Q: What does Boltzmann equation in r²SCAN give for Y(OH)S in P21/m?
A: The mean phonon Γ/ω at 300 K (r2SCAN BTE) is 8.37 %.

Task: estimate the r2SCAN meta-GGA result for a (102)-oriented NdZnSbO surface in P4/nmm.
Answer: γ_surf 0.58 J/m²

Task: estimate the HSE06 hybrid DFT result for Cd2SbBr in I-42d.
Answer: computed minimum vertical gap between the valence and conduction bands 1.26 eV

Task: estimate the r²SCAN+rVV10, harmonic result for Y4N3 in R-3m.
Answer: r2SCAN frequency of the softest cell-doubling mode (imaginary shown as negative) 27 cm^-1, highest zone-centre mode frequency from r²SCAN, neglecting LO–TO splitting 495 cm^-1, lowest optical phonon frequency ω_opt(Γ) in r2SCAN (< 0 if imaginary) 79 cm^-1, mean vibrational frequency from the r²SCAN functional 276 cm^-1, zero-point energy (ZPE) calculated with r2SCAN 51.3 meV/atom and upper bound over lower bound of the lowest forbidden phonon frequency range (DFT-r2SCAN, 1 if there is none) 1.07